DFT results

Formula, Symmetry, Method, Result
tetragonal Ca-Ag-In compound Ca3Ag2In, "P4/mmm, no. 123", r²SCAN, Young's modulus (Hill average) 54.39 GPa; elastic constant C13 30.61 GPa; elastic constant C33 60.56 GPa; elastic constant C44 28.10 GPa
PtCo2Pd, P3m1, GGA-PBEsol, Young's modulus (Hill average) 253.5 GPa; elastic constant C11 408.3 GPa; elastic constant C12 170.2 GPa; elastic constant C13 147.0 GPa; elastic constant C33 387.1 GPa; elastic constant C44 67.29 GPa
tetragonal Ca2 Cl1 Cr1 O3, "P4/nmm, no. 129", rVV10, Young's modulus (Hill average) 124.6 GPa; elastic constant C11 198.8 GPa; elastic constant C12 67.42 GPa; elastic constant C13 47.80 GPa; elastic constant C33 89.91 GPa; elastic constant C44 42.73 GPa
trigonal chromium gallium selenide (Cr2Ga2Se5), "P-3m1, no. 164", rVV10, Young's modulus (Hill average) 47.56 GPa; elastic constant C11 75.54 GPa; elastic constant C12 30.62 GPa; elastic constant C13 24.24 GPa; elastic constant C33 66.33 GPa; elastic constant C44 13.00 GPa
tetragonal Co-Cu compound CoCu3, "P4/nmm, no. 129", GGA-PBEsol, Young's modulus (Hill average) 188.0 GPa; elastic constant C11 304.6 GPa; elastic constant C12 78.20 GPa; elastic constant C13 156.6 GPa; elastic constant C33 225.4 GPa; elastic constant C44 105.2 GPa